Simulation summary

When MgPd₃Al₆ (space group P2₁/m) is calculated with r²SCAN, the imaginary part of the interband dielectric function at 0.5 eV is 71, the imaginary part of the interband dielectric function at 0.75 eV is 42, the imaginary part of the interband dielectric function at 1 eV is 35, the imaginary part of the interband dielectric function at 1.25 eV is 28, the imaginary part of the interband dielectric function at 1.5 eV is 23 and the imaginary part of the interband dielectric function at 2 eV is 22. We ran r²SCAN on BaSrPdAu (space group F-43m) and found that its imaginary part of the interband dielectric function at 3 eV is 8.1 and its imaginary part of the interband dielectric function at 5 eV is 4.9. When ScHfCu₄ (space group P4/mmm) is calculated with r²SCAN, the imaginary part of the interband dielectric function at 3 eV is 12 and the imaginary part of the interband dielectric function at 5 eV is 12. We ran r²SCAN on Sr₂Pt₄AgSi₃ (space group P-4m2) and found that its imaginary part of the interband dielectric function at 0.5 eV is 81, its imaginary part of the interband dielectric function at 0.75 eV is 44, its imaginary part of the interband dielectric function at 1 eV is 32, its imaginary part of the interband dielectric function at 1.25 eV is 19, its imaginary part of the interband dielectric function at 1.5 eV is 18 and its imaginary part of the interband dielectric function at 2 eV is 11. When ZrMnRu₂ (space group P4/mmm) is calculated with r²SCAN, the imaginary part of the interband dielectric function at 0.5 eV is 45, the imaginary part of the interband dielectric function at 0.75 eV is 39, the imaginary part of the interband dielectric function at 1 eV is 30, the imaginary part of the interband dielectric function at 1.25 eV is 31, the imaginary part of the interband dielectric function at 1.5 eV is 27 and the imaginary part of the interband dielectric function at 2 eV is 21. When Pd3PtSb2 (space group Cmc21) is calculated with r²SCAN, the imaginary part of the interband dielectric function at 0.5 eV is 54, the imaginary part of the interband dielectric function at 0.75 eV is 52, the imaginary part of the interband dielectric function at 1 eV is 41, the imaginary part of the interband dielectric function at 1.25 eV is 37, the imaginary part of the interband dielectric function at 1.5 eV is 34 and the imaginary part of the interband dielectric function at 2 eV is 21. When Ca3PdIn3Sn2 (space group P-62m) is calculated with r²SCAN, the imaginary part of the interband dielectric function at 0.5 eV is 24, the imaginary part of the interband dielectric function at 0.75 eV is 19, the imaginary part of the interband dielectric function at 1 eV is 29, the imaginary part of the interband dielectric function at 1.25 eV is 36, the imaginary part of the interband dielectric function at 1.5 eV is 27 and the imaginary part of the interband dielectric function at 2 eV is 25. When Sr₂RhPtZn₆ (space group Fm-3m) is calculated with r²SCAN, the imaginary part of the interband dielectric function at 0.5 eV is 4.4, the imaginary part of the interband dielectric function at 0.75 eV is 3.3, the imaginary part of the interband dielectric function at 1 eV is 5.7, the imaginary part of the interband dielectric function at 1.25 eV is 7.1, the imaginary part of the interband dielectric function at 1.5 eV is 8.5 and the imaginary part of the interband dielectric function at 2 eV is 8.8. When SrMgPt (space group Pnma) is calculated with r²SCAN, the imaginary part of the interband dielectric function at 3 eV is 8.7 and the imaginary part of the interband dielectric function at 5 eV is 2.8. We ran r²SCAN on Pt₂Cu₃Zn (space group Cmmm) and found that its imaginary part of the interband dielectric function at 0.5 eV is 36, its imaginary part of the interband dielectric function at 0.75 eV is 33, its imaginary part of the interband dielectric function at 1 eV is 31, its imaginary part of the interband dielectric function at 1.25 eV is 32, its imaginary part of the interband dielectric function at 1.5 eV is 25 and its imaginary part of the interband dielectric function at 2 eV is 19. We ran r²SCAN on LaPtAg (space group Pmma) and found that its imaginary part of the interband dielectric function at 0.5 eV is 46, its imaginary part of the interband dielectric function at 0.75 eV is 33, its imaginary part of the interband dielectric function at 1 eV is 24, its imaginary part of the interband dielectric function at 1.25 eV is 20, its imaginary part of the interband dielectric function at 1.5 eV is 16 and its imaginary part of the interband dielectric function at 2 eV is 12. When Sc₃Ni₂Al₄ (space group P-6) is calculated with r²SCAN, the imaginary part of the interband dielectric function at 3 eV is 14 and the imaginary part of the interband dielectric function at 5 eV is 8.7.